Calculated properties

Compound, Space group, System, Method, Result
Sc2Co3Al, R-3m, "neutral Co-on-Al antisite, 24-atom cell", DFT (PBEsol), D(E) averaged from about 0.4 eV below to about 0.4 eV above EF 1.167 states/eV per atom; DOS spin polarization near EF -15.41 %; total magnetization of the cell 2.817 μB; highest spin magnetic moment among all atomic sites 0.616 μB
iron iridium cobalt silicide Fe4IrCoSi2, No. 115, "point defect V_Ir^0, cell size N_atoms = 32", DFT (r2SCAN), D(E) averaged from about 0.4 eV below to about 0.4 eV above EF 0.556 states/eV per atom; DOS spin polarization near EF -21.54 %; total magnetization of the cell 40.1 μB; highest spin magnetic moment among all atomic sites 2.918 μB
Pd5Au, C2/m, "neutral Pd vacancy (site 3 of 3), 36-atom cell", HISS, D(E) averaged from about 0.4 eV below to about 0.4 eV above EF 0.992 states/eV per atom
rock-salt TaC, -, "point defect Y_Ta, site fraction 1/16", DFT-LDA, D(E) averaged from about 0.4 eV below to about 0.4 eV above EF 0.327 states/eV per atom
Co-Ag-Cu compound CoAg2Cu, No. 25, "point defect Mn_Cu, dopant: Mn, 25%", v2-sregTM, D(E) averaged from about 0.4 eV below to about 0.4 eV above EF 0.596 states/eV per atom; DOS spin polarization near EF -47.13 %; total magnetization of the cell 11.11 μB; highest spin magnetic moment among all atomic sites 3.821 μB
L10 CoPt, No. 123, "point defect Mn_Pt, dopant: Mn, 25%", hybrid DFT (HSE06), D(E) averaged from about 0.4 eV below to about 0.4 eV above EF 0.351 states/eV per atom; DOS spin polarization near EF -41.28 %; total magnetization of the cell 13.57 μB; highest spin magnetic moment among all atomic sites 4.195 μB
Ti4CSb2P, No. 164, -, TPSS, D(E) averaged from about 0.4 eV below to about 0.4 eV above EF 0.624 states/eV per atom
Yb-Sn compound Yb2Sn, No. 194, "point defect Sn_Yb^0 (11-fold site), cell size N_atoms = 36", r2SCAN-L, D(E) averaged from about 0.4 eV below to about 0.4 eV above EF 0.186 states/eV per atom